[rev-vdW-DF2] Hf3Zn3N (Fd-3m, no. 227), Sb substituting for Hf (Sb(Hf)), substituted fraction x = 1/12: electronic density of states near the Fermi level (within about 0.4 eV) = 0.506 states/eV per atom
[DFT (PBEsol)] RbTlI2 (R3m, no. 160), (11-20) surface, slab thickness = 9.8 Å: electron affinity χ = 2.16 eV
[DFT (PBEsol)] CdHg2Te3 (Pm, no. 6), Tl substituting for Hg (Tl(Hg)) (site 3 of 4), substituted fraction x = 1/8: substitutional energy = 0.49 eV
[DFT-LDA] NiCu3 (P-6m2, no. 187), (11-20) surface, slab thickness = 6.2 Å: electronic density of states near the Fermi level (within about 0.2 eV) = 0.692 states/eV per atom, spin polarisation of the electronic states near the Fermi level = -19.33 %, largest local spin magnetic moment μ_spin = 0.263 Bohr magnetons
[PET-OMat-S (machine-learned potential)] TiNb (P4/nmm, no. 129), (101) surface, slab thickness = 11.6 Å: surface formation energy = 1.81 J/m2
[DD-RSH-CAM] YScC3N6 (Cm, no. 8): computed band gap = 4.04 eV
[DFT (PBEsol)] Zr3Fe (Cmcm, no. 63), (100) surface, slab thickness = 4.9 Å: surface formation energy = 1.99 J/m2
[MACE-MPA-0 (machine-learned potential)] PdNi2Sn4 (C2/m, no. 12): formation enthalpy = -0.32 eV/atom
[r2SCAN meta-GGA] Na4AgI5 (R-3m, no. 166), (11-20) surface, slab thickness = 6.7 Å: surface formation energy = 0.24 J/m2
[rVV10] MoVSe2Te2 (Pm, no. 6): magnetic moment per atom = 0.12 μB/atom
[DFT (PBEsol)] Fe2CoNi3 (P-3m1, no. 164): atomic volume = 10.6 Å^3/atom
[rMS-RPBEl] YZr2Ga (Cmcm, no. 63) (remark: doubtful: it includes the strain energy of another functional's geometry): formation enthalpy = -0.35 eV/atom
[vdW-DF2] Ca2Ti2SnO8 (C2/m, no. 12) (remark: doubtful): CBM effective mass = 2.28 mₑ
[HSE06 hybrid DFT] SrAu2ZnSn (I-4m2), (100) surface, 11.0 Å film (remark: doubtful: it includes the strain energy of another functional's geometry): surface formation energy = 0.78 J/m2
[r2SCAN meta-GGA] YTi2Ru3 (P4/mmm): formation enthalpy = -0.63 eV/atom
[r2SCAN meta-GGA] SrIrZn2 (R-3m, no. 166), (11-20) surface, slab thickness = 10.7 Å: avg. NN distance rNN = 2.662 angstrom, slab thickness between the outermost nuclei = 8.606 angstrom, minimum atomic pair distance r_min = 2.463 angstrom